| compound | symmetry | system | theory | remark | result | measured |
|---|---|---|---|---|---|---|
| ZnCdGaAl3O8 | R3m | +0.75% biaxial strain in the (0001) plane | MACE-MPA-0 (machine-learned potential) | - | volume 10.7 Å³/atom | - |
| wurtzite GaN | P63mc | +4.5% biaxial strain in the (0001) plane, other dimensions held | GFN1-xTB (tight binding) | - | energy relative to the unstrained cell 34.80 meV/atom; mean in-plane stress, positive in tension 8.596 GPa | - |
| WTiMo₂S₈ | P-6m2 | - | DFT (LDA) | doubtful: it includes the strain energy of another functional's geometry | formation energy -1.12 eV/atom | - |
| PbCaZr₂O₆ | P4/mmm | - | MACE-MPA-0 (machine-learned potential) | - | volume 14.6 Å³/atom | - |
| α-quartz GeO₂ | P3₂21 | - | DFT-HSE06 | - | calculated smallest direct gap 5.392 eV | band gap = 6.6 eV (hexagonal, quartz type) |
| Ag | I4/mmm | - | DFT-r2SCAN | - | density of states within about 0.2 eV of the Fermi level 0.267 states/eV per atom; mean Fermi velocity 14.65 10⁵ m/s | - |
| HfZr₃O₈ | I-42m | - | DFT-PBEsol | without LO-TO splitting | highest zone-center phonon 694 cm-1 | - |
| Ta₃NbO₁₀ | Pmm2 | +1% (100) biaxial strain | DFT-PBE | - | longest distance from Nb to its first shell of neighbours 2.192 Å; strain normal to the (100) plane -0.182 % | - |
| PtCoAl2 | P4/mmm | - | DFT-PBE | - | density of states within about 0.2 eV of the Fermi level 0.343 states/eV per atom; mean Fermi velocity 6.465 10⁵ m/s; spin polarisation near the Fermi level 23.75 %; largest spin moment on one atom 0.784 μB | - |
| Ga₄TeSeS₂ | P3m1 | biaxially strained by -3% in the (0001) plane, cell otherwise fixed | PET-MAD-S 1.6+D3(BJ) (machine-learned potential) | - | energy relative to the unstrained cell 17.99 meV/atom; mean in-plane stress, positive in tension -4.238 GPa | - |
| BaSrMgReO₆ | F-43m | ε_[001] = +1.5%, uniaxial | DFT-PBEsol | - | magnetic moment 0.07 μB/atom | - |
| SrCaZr₂O₆ | P4/mmm | - | DFT-PBE | - | formation energy -3.21 eV/atom | - |
| LiBr | Fm-3m | in the LiCl lattice | PBEsol0 | - | calculated smallest direct gap 7.993 eV | unstrained LiBr (NaCl structure, Fm-3m): band gap = 7.6 eV |
| RuSi₂ | Fm-3m | in the NiSi₂ lattice | DFT-PBE | - | density of states within about 0.2 eV of the Fermi level 0.640 states/eV per atom; mean Fermi velocity 6.298 10⁵ m/s; elastic constant C11 253.6 GPa; elastic constant C12 279.1 GPa; elastic constant C44 -43.89 GPa | - |
| BaPbZr₂O₆ | Pmm2 | -1% (001) biaxial strain | DFT-PBEsol | - | volume 14.4 Å³/atom | - |
| AuAg₂In₃ | Amm2 | ε_[100] = -1%, uniaxial | DFT-PBE | - | calculated band gap 0.00 eV | - |